Simulation summary

CHCHCHCHCH adsorbed on the Ru (0001) facet | rev-vdW-DF2 | sum of net atomic Bader charges over the adsorbate -0.82 e | ΔΦ (after minus before adsorption) at one adsorbate per 1.02 nm² -0.85 eV | largest harmonic frequency of the adsorbed species 3063 1/cm